Calculated properties

formula & space group & case & functional & remark & result \\
\hline
clean α-Al₂O₃(0001) & - & O atom (bonded to C, and to Al of the surface; accepting an H bond from O) of intact adsorbed hexafluoroacetylacetone (enol), surface coverage 0.73 nm⁻² & PBEsol ΔSCF on r2SCAN+rVV10 geometries & not checked against measurements; at best metastable, as a reacted form is lower; a bond of the surface opens & core-level O 1s binding-energy shift (relative to O bonded to C in gaseous Hhfac) -1.48 eV \\
gas-phase dissociative electron attachment e⁻ + HfEtCl2 → HfCl2⁻ + C2H5 & - & - & PBE0-D3(BJ)//ωB97X-D3(BJ) & not checked against measurements & thermochemical reaction threshold ΔE(0 K) 1.66 eV \\
Mo((CH3)3CN)(N(CH3)2) adsorbed on Si-terminated tetragonal MoSi2(112) & - & - & rev-vdW-DF2 & - & total net Bader charge summed over the adsorbate atoms -1.12 e; work function shift on adsorption at 1 adsorbate per 1.24 nm² -0.98 eV; maximum harmonic vibrational wavenumber of the adsorbate 3012 cm-1 \\
entrance-channel complex of the gas-phase AlCl₃ + Zn(C₂H₅)₂ → Al(C₂H₅)Cl₂ + Zn(C₂H₅)Cl exchange reaction & - & multiplicity = 1 & ωB97M-V//ωB97X-D3(BJ) & not checked against measurements & enthalpy change from the free reactants at 298 K -44.5 kJ mol⁻¹ \\
a-InGaZnO₄ (cooling rate 270 K/ps) & - & 96 O atoms, defect-free quenched configuration #2 & HSE06 on r2SCAN geometries & such values missed their lab check; a learned potential made the glass & avg. ¹⁷O QCC magnitude (C_Q, all sites) 4.21 MHz; mean absolute ¹⁷O quadrupolar coupling constant C_Q over the 57 sites coordinated by 3 metal atoms 4.98 MHz; mean absolute ¹⁷O quadrupolar coupling constant C_Q over the 39 sites coordinated by 4 metal atoms 3.09 MHz \\
tetragonal (P42/nmc) Hf0.5Zr0.5O2 with Ce on 6.25% of the cation sites & - & clamped to the polar phase's (111) plane at +1% biaxial strain, in its own lowest orientation, one quasi-random Hf15Zr15Ce2O64 cell & r2SCAN+rVV10 & not checked against measurements & ε∞ (mean) 5.06 \\
cyclo[C(CHCH)CHCHCHCH]* + * → cyclo[C(CHC)CHCHCHCH]* + H* over Mo(110) & - & - & harmonic transition-state theory on rev-vdW-DF2 & this method missed its lab check on barriers & log₁₀ of the forward rate constant kf (s⁻¹) at 200 °C 7.3; log₁₀ of the forward rate constant kf (s⁻¹) at 300 °C 8.4; log₁₀ of the forward rate constant kf (s⁻¹) at 400 °C 9.1; log10 of the reverse rate coefficient in s⁻¹ per surface site at 300 °C, for unit coverages of the reacting species 5.4 \\
copper (Cu) & Fm3̄m, No. 225 & Zr_Cu-C_i pair, 108-atom host supercell & PBEsol on rescaled r2SCAN geometries & not checked against measurements; only an order of magnitude, with no vibrational entropy & common logarithm of the equilibrium pair formation constant at 100 °C (pairs over the product of unbound solutes, each normalised per host atom, at infinite dilution) 7.2; common logarithm of the equilibrium pair formation constant at 400 °C (pairs over the product of unbound solutes, each normalised per host atom, at infinite dilution) 4.5 \\